Calculated properties

According to r2SCAN meta-GGA, a Bi dopant on a Mn site in FrMnCl3 (P63/mmc) (substitution level 1/6) has a total spin moment ms of the cell of 24 μ_B and a maximum site-projected spin moment of 4.515 μ_B.
According to r2SCAN meta-GGA, a neutral S-on-Ge antisite in CuCrGeS4 (C2/m) (simulation box of 28 atoms) has a total spin moment ms of the cell of 0.000 μ_B and a maximum site-projected spin moment of 2.733 μ_B.
According to DFT (PBEsol), Fe substituting for Rh in CrRh3 (Pm-3m) (1 in 24) (remark: doubtful: two programs disagree under PBEsol) has a total spin moment ms of the cell of 8.016 μ_B and a maximum site-projected spin moment of 2.260 μ_B.
At the OFR2 level, a neutral vacant Zn site in Fe3ZnC (Pm-3m) (simulation box of 35 atoms) (remark: doubtful) shows a total spin moment ms of the cell of 34.21 μ_B.
According to r2SCAN meta-GGA, an Au dopant on a Be site in behoite (BeH2O2) (substitution level 1/8) has a total spin moment ms of the cell of 1 μ_B and a maximum site-projected spin moment of 0.403 μ_B.
According to DFT (PBEsol), a Co dopant on a Cu site (next to 3 Au, 5 In and 6 Ni) in Ni5AuCu2In4 (P3m1) (substitution level 1/6) (remark: doubtful) has a total spin moment ms of the cell of 1.507 μ_B.
At the r²SCAN+rVV10 level, a Ge dopant on a Sb site in Cs3SbTe3 (R3m) (substitution level 1/4) shows a total spin moment ms of the cell of 1 μ_B and a maximum site-projected spin moment of 0.193 μ_B.
At the r2SCAN meta-GGA level, a neutral vacant H site in HCrO2 (Cc) (simulation box of 32 atoms) shows a total spin moment ms of the cell of 1 μ_B and a maximum site-projected spin moment of 2.535 μ_B.
According to optPBE-vdW, Mo substituting for Nb in GaNbO4 (P2/c) (1 in 8) has a total spin moment ms of the cell of 0.998 μ_B and a maximum site-projected spin moment of 0.734 μ_B.
According to rVV10, Bi6O3GeS5 (Cm) (long dopant–dopant distance) (remark: doubtful: the moment doesn't fit the electron count, so bands are partly filled on this k-mesh) has a total spin moment ms of the cell of 1.878 μ_B and a maximum site-projected spin moment of 0.589 μ_B.
At the optB88-vdW level, an As dopant on a S site (next to 2 S) in NaTlS3 (Cm) (substitution level 1/18) shows a total spin moment ms of the cell of 0.999 μ_B and a maximum site-projected spin moment of 0.238 μ_B.
According to r2SCAN meta-GGA, a neutral vacant Na site (6-fold site) in Na2CaP2O7 (disodium calcium diphosphate) (P-1) (simulation box of 48 atoms) has a total spin moment ms of the cell of 1 μ_B and a maximum site-projected spin moment of 0.114 μ_B.